Calculated properties

1. dissociation of gaseous BH2(NH2)⁺ into BH(NH2) and H⁺: ωB97M-V//ωB97X-D3(BJ) (remark: not checked against measurements) reaction energy for dissociation at 0 K 7.59 eV
2. the gas-phase dissociation BeO⁺ → Be + O⁺: ωB97M-V//ωB97X-D3(BJ) (remark: not checked against measurements) reaction energy for dissociation at 0 K 8.51 eV
3. the gas-phase dissociation GeHEt2⁺ → GeEt2⁺ + H: ωB97M-V//ωB97X-D3(BJ) (remark: not checked against measurements) reaction energy for dissociation at 0 K 3.32 eV
4. the gas-phase dissociation IrHCl3⁺ → IrCl3⁺ + H: ωB97M-V//ωB97X-D3(BJ) (remark: not checked against measurements; a ground state's spin is unsure) reaction energy for dissociation at 0 K 2.92 eV
5. gas-phase dissociation InMe(OMe)2⁻ → In(OMe)2 + CH3⁻: ωB97M-V//ωB97X-D3(BJ) (remark: not checked against measurements) reaction energy for dissociation at 0 K 3.56 eV
6. the gas-phase dissociation Co(OAc)⁻ (rearranged) → Co⁻ + OAc: ωB97M-V//ωB97X-D3(BJ) (remark: not checked against measurements) reaction energy for dissociation at 0 K 4.19 eV
7. gas-phase reaction Sc(NCO)3⁻ → Sc(NCO)2⁻ + NCO: ωB97M-V//ωB97X-D3(BJ) (remark: not checked against measurements) reaction energy for dissociation at 0 K 5.49 eV
8. gas-phase dissociation SnMe3(iPr)⁺ → SnMe3 + iPr⁺: ωB97M-V//ωB97X-D3(BJ) (remark: not checked against measurements) reaction energy for dissociation at 0 K 2.10 eV
9. dissociation of gaseous CuCl(C2H4)⁺ into Cu(C2H4) and Cl⁺: ωB97M-V//ωB97X-D3(BJ) (remark: not checked against measurements; unsure, as CCSD(T) disagrees; the double hybrid and the other functionals disagree) reaction energy for dissociation at 0 K 8.68 eV
10. gas-phase dissociation c-C3F6⁻ → C3F5⁻ (SMILES F[C]1C(F)(F)C1(F)F) + F, parent molecule: hexafluorocyclopropane: ωB97M-V//ωB97X-D3(BJ) (remark: not checked against measurements) reaction energy for dissociation at 0 K 2.50 eV
11. gas-phase dissociation tBuNHNH2⁺ → (CH3)3CNNH2 + H⁺, parent molecule: tert-butylhydrazine: ωB97M-V//ωB97X-D3(BJ) (remark: not checked against measurements) reaction energy for dissociation at 0 K 9.62 eV
12. the gas-phase dissociation MgBr(NH2)⁺ → Mg(NH2)⁺ + Br: ωB97M-V//ωB97X-D3(BJ) (remark: not checked against measurements) reaction energy for dissociation at 0 K 2.32 eV
13. gas-phase dissociation La(vinyl)Cl2⁺ (rearranged) → La(vinyl)Cl + Cl⁺: ωB97M-V//ωB97X-D3(BJ) (remark: not checked against measurements) reaction energy for dissociation at 0 K 10.12 eV
14. gas-phase dissociation MoCpH(CO)3⁻ (rearranged) → MoH(CO)3⁻ + Cp: ωB97M-V//ωB97X-D3(BJ) (remark: not checked against measurements; far from the other functionals) reaction energy for dissociation at 0 K 2.40 eV
15. gas-phase reaction Ru(OH)⁻ → Ru + OH⁻: ωB97M-V//ωB97X-D3(BJ) (remark: not checked against measurements; unsure, as CCSD(T) disagrees; a ground state's spin is unsure; an atom's spin-orbit lowering may be too small) reaction energy for dissociation at 0 K 2.58 eV
16. the gas-phase dissociation SiH(OMe)2⁺ → Si(OMe)2 + H⁺: ωB97M-V//ωB97X-D3(BJ) (remark: not checked against measurements) reaction energy for dissociation at 0 K 8.77 eV